N vacancy near the interface of Si3N4 on polar Al0.25Ga0.75N surfaces, IF 1, metal-face (0001) Al0.25Ga0.75N against Si3N4, depth 1.4 Å in Al0.25Ga0.75N, NN: 4 Ga / HSE06 hybrid DFT (remark: one site in one model; this method missed its lab check) / thermodynamic charge transition level ε(+3/+1) referenced to the Al0.25Ga0.75N valence band maximum 0.65 eV / trap depth below the Al0.25Ga0.75N conduction band edge, +3/+1 transition 3.07 eV / thermodynamic transition level ε(+3/+1) relative to the valence band maximum of amorphous Si3N4 -0.11 eV / trap depth below the conduction band of amorphous Si3N4, +3/+1 transition 4.55 eV / thermodynamic charge transition level ε(+1/0) referenced to the Al0.25Ga0.75N valence band maximum 3.26 eV / trap depth below the Al0.25Ga0.75N conduction band edge, +1/0 transition 0.46 eV
interstitial H near the interface of SiO2 on the polar faces of Al0.25Ga0.75N, 3.6 Å inside a-SiO2, from interface 1, the metal face (0001) of Al0.25Ga0.75N against SiO2, bonded to 1 O in the +1 charge state and to 1 Si in the -1 state / HSE06 hybrid DFT (remark: one site in one model; a metastable level; the defect moves or rebonds away from this site; not converged with the cell's size; this method missed its lab check) / thermodynamic charge transition level ε(0/-1) referenced to the Al0.25Ga0.75N valence band maximum 1.42 eV / trap depth below the Al0.25Ga0.75N conduction band edge, 0/-1 transition 2.30 eV / thermodynamic transition level ε(0/-1) relative to the valence band maximum of amorphous SiO2 2.43 eV / trap depth below the conduction band of amorphous SiO2, 0/-1 transition 5.04 eV